formula  symmetry  system  theory  remark  result
S2Se2TaW  P3m1, trigonal  As-on-Se substitution (next to 3 W), 1/8 substitution  DFT (PBE)  doubtful  DOS near EF (about ±0.4 eV) 0.479 states/eV per atom
ordered Sc0.5Al0.5N  R-3m, rhombohedral  (10-10)-oriented surface, slab thickness = 3.5 Å  DFT (PBE)  -  calculated band gap 1.8 eV